At the HSE06 hybrid DFT level, interstitial C in β-Ga2O3 [C2/m] (net spin 0 μB at charge 0 and 1 μB at charge -1, in a metastable form at charge 0) shows a mass-weighted displacement ΔQ between the charge states (0/-1) of 7.78 amu^½ Å and a largest displacement of an atom between the charge states (0/-1) of 1.33 Å.

According to DD-r²SCAN, Re on Hf's site in monoclinic HfO2 [P21/c] (net spin 0 μB at charge -3 and 1 μB at charge -4, in a metastable form at charge -3) (remark: one charge is never the lowest (negative U); a lower electronic state was found) has a mass-weighted displacement ΔQ between the charge states (-3/-4) of 2.57 amu^½ Å and a largest displacement of an atom between the charge states (-3/-4) of 0.17 Å.

According to HSE06 hybrid DFT, an O vacancy near the interface of Si4O5N2 on Si(001) (0.6 Å into the amorphous Si4O5N2 from interface 1, at a site bonded to 2 Si) (remark: one site in one model; one charge is only metastable; this method missed its lab check; includes rebonding) has a mass-weighted displacement ΔQ between the charge states (0/-1) of 11.4 amu^½ Å.

At the DD-r²SCAN level, Si on the Zr site (SiZr) in monoclinic ZrO2 (N↑ − N↓ equivalent to 1 μB at q = +1 and 0 μB at q = 0, higher-lying local minimum at q = +1) shows a mass-weighted displacement ΔQ between the charge states (+1/0) of 2.57 amu^½ Å and a largest displacement of an atom between the charge states (+1/0) of 0.21 Å.

At the HISS level, Se at a substitutional site (SeSi) in diamond cubic Si [Fd-3m, no. 227] (spin state with total moment 1 μB for defect charge +1 and 0 μB for defect charge 0) shows a mass-weighted displacement ΔQ between the charge states (+1/0) of 0.33 amu^½ Å and a largest displacement of an atom between the charge states (+1/0) of 0.02 Å.

At the DD-r²SCAN level, Cd on the Si site (CdSi) in α-quartz SiO2 (spin state with total moment 1 μB for defect charge -1 and 0 μB for defect charge -2) shows a mass-weighted displacement ΔQ between the charge states (-1/-2) of 5.92 amu^½ Å and a largest displacement of an atom between the charge states (-1/-2) of 0.45 Å.

According to HSE06 hybrid DFT, an interstitial H atom close to the interface between Al2O3 and 4H-SiC(0001) (4.9 Å into the amorphous Al2O3 from interface 1, the Si face, (0001), of 4H-SiC against Al2O3, bonded to 1 O at charge +1, bonded to 2 Al at charge -1) (remark: one site in one model; one charge is only metastable; this method missed its lab check; includes rebonding) has a mass-weighted displacement ΔQ between the charge states (+1/0) of 3.2 amu^½ Å.

According to HSE06 hybrid DFT, interstitial W in wurtzite GaN [P63mc] (net spin 0 μB at charge +4 and 1 μB at charge +3, in a metastable form at charge +4) has a mass-weighted displacement ΔQ between the charge states (+4/+3) of 2.60 amu^½ Å and a largest displacement of an atom between the charge states (+4/+3) of 0.24 Å.

At the HSE06 hybrid DFT level, interstitial H atom in the vicinity of the a-Al2O3/a-SiO2 interface (3.5 Å deep in the amorphous SiO2 measured from interface #2, number of bonds: 1 to O for charge +1 e, 2 to Al for charge -1 e) (remark: one site in one model; not converged with the cell's size; its depth differs with its charge; this method missed its lab check; includes rebonding) shows a mass-weighted displacement ΔQ between the charge states (+1/-1) of 16.9 amu^½ Å.

At the r2SCAN meta-GGA level, a vacancy of Hf in HfSiO4 [I41/amd] (net spin 1 μB at charge -3 and 0 μB at charge -4) (remark: one charge is never the lowest (negative U); less sure for a partly filled level) shows a mass-weighted displacement ΔQ between the charge states (-3/-4) of 1.49 amu^½ Å and a largest displacement of an atom between the charge states (-3/-4) of 0.05 Å.

At the HISS level, Pb on the Si site (PbSi) in β-Si3N4 (spin state with total moment 0 μB for defect charge 0 and 1 μB for defect charge -1) (remark: one charge is never the lowest (negative U)) shows a mass-weighted displacement ΔQ between the charge states (0/-1) of 1.61 amu^½ Å and a largest displacement of an atom between the charge states (0/-1) of 0.17 Å.

According to DD-r²SCAN, an O vacancy defect (VO) in α-Al2O3 [R-3c, no. 167] (spin state with total moment 0 μB for defect charge 0 and 1 μB for defect charge -1) (remark: one charge is never the lowest (negative U)) has a mass-weighted displacement ΔQ between the charge states (0/-1) of 3.25 amu^½ Å and a largest displacement of an atom between the charge states (0/-1) of 0.49 Å.

At the r2SCAN meta-GGA level, Be on Si's site in 4H-SiC [P63mc] (on the hexagonal site of Si, net spin 2 μB at charge 0 and 1 μB at charge -1) (remark: the spin is unsure) shows a mass-weighted displacement ΔQ between the charge states (0/-1) of 0.63 amu^½ Å and a largest displacement of an atom between the charge states (0/-1) of 0.14 Å.

According to DD-r²SCAN, Al on La's site in hexagonal La2O3 [P-3m1] (net spin 1 μB at charge +1 and 0 μB at charge 0) has a mass-weighted displacement ΔQ between the charge states (+1/0) of 3.58 amu^½ Å and a largest displacement of an atom between the charge states (+1/0) of 0.23 Å.

At the HSE06 hybrid DFT level, near-interface H interstitial in the m-ZrO2(001)/a-SiO2 stack (0.9 Å deep in the amorphous SiO2 measured from interface #1, number of bonds: 1 to O for charge +1 e, 1 to Si for charge -1 e) (remark: one site in one model; a metastable level; includes a wider rearrangement of the stack; the H stays a proton, with its electrons on the stack's own atoms; this method missed its lab check; includes rebonding) shows a mass-weighted displacement ΔQ between the charge states (0/-1) of 13.8 amu^½ Å.

At the HSE06 hybrid DFT level, V_O near the SiO2/Si(110) interface (at a depth of 5.5 Å in amorphous SiO2 from interface 2, 2-fold coordinated by Si) (remark: one site in one model; one charge is only metastable; this method missed its lab check; includes rebonding) shows a mass-weighted displacement ΔQ between the charge states (+1/0) of 13.5 amu^½ Å.